First-principles data

Task: estimate the HSE06 result for the vacancy-Si pair (V$_{Al}$–Si$_{Al}$) in w-aluminum nitride (charge 0, spin 1, about C1 symmetry, nucleus: N with 3 Al at 1.87 to 1.89 Å, with the most spin).
Answer: ¹⁴N Fermi contact hyperfine constant 14.7 MHz, nitrogen-14 anisotropic hyperfine parameter (A∥ − a)/2 18.3 MHz, e²Qq/h (¹⁴N) 5.39 MHz, EFG asymmetry parameter η 0.03, net spin within the atom's Voronoi cell 0.809 electrons and N$_{s}$↑ − N$_{s}$↓ in the atom's PAW sphere 0.020 electrons

Task: estimate the HSE06 result for the vacancy-Al pair (V$_{N}$–Al$_{B}$) in hexagonal boron nitride (at the measured lattice, charge 0, spin 1/2, about C2 symmetry, nucleus: N with 3 B at 1.43 to 1.47 Å, 1.43 Å from the atom with the most spin, mean of 2 alike).
Answer: ¹⁴N Fermi contact hyperfine constant 15.8 MHz, nitrogen-14 anisotropic hyperfine parameter (A∥ − a)/2 2.30 MHz, e²Qq/h (¹⁴N) -0.27 MHz, EFG asymmetry parameter η 0.21, net spin within the atom's Voronoi cell 0.030 electrons and N$_{s}$↑ − N$_{s}$↓ in the atom's PAW sphere 0.005 electrons

Task: estimate the HSE06 result for the Zn-Al pair (Zn$_{Ga}$–Al$_{Ga}$) in wurtzite gallium nitride (charge 0, spin 1/2, about C1 symmetry, nucleus: N with 3 Ga at 1.95 Å and 1 Zn at 2.24 Å, with the most spin).
Answer: ¹⁴N Fermi contact hyperfine constant 22.7 MHz, nitrogen-14 anisotropic hyperfine parameter (A∥ − a)/2 28.1 MHz, e²Qq/h (¹⁴N) 3.91 MHz, EFG asymmetry parameter η 0.00, net spin within the atom's Voronoi cell 0.588 electrons and N$_{s}$↑ − N$_{s}$↓ in the atom's PAW sphere 0.016 electrons

Task: estimate the HSE06 result for the N-B pair (N$_{O}$–B$_{Si}$) in sinoite (disilicon dinitride oxide) (charge 0, spin 1, about C1 symmetry, nucleus: N with 1 B at 1.59 Å and 1 Si at 1.80 Å, part of the defect and with the most spin).
Answer: ¹⁴N Fermi contact hyperfine constant 24.9 MHz, nitrogen-14 anisotropic hyperfine parameter (A∥ − a)/2 -20.3 MHz, e²Qq/h (¹⁴N) -3.58 MHz, EFG asymmetry parameter η 0.06, net spin within the atom's Voronoi cell 1.608 electrons and N$_{s}$↑ − N$_{s}$↓ in the atom's PAW sphere 0.038 electrons

Task: estimate the DD-PBE0 on HSE06 geometries result for a Rh dopant on a Si site (Rh$_{Si}$) in β-silicon nitride (P6$_{3}$/m) (charge -2, spin 3/2, about Cs symmetry, nucleus: N with 2 Si at 1.64 Å and 1 Rh at 2.04 Å, 2.04 Å from the atom with the most spin, mean of 2 alike).
Answer: ¹⁴N Fermi contact hyperfine constant 5.85 MHz, nitrogen-14 anisotropic hyperfine parameter (A∥ − a)/2 1.38 MHz, e²Qq/h (¹⁴N) -1.44 MHz and net spin within the atom's Voronoi cell 0.133 electrons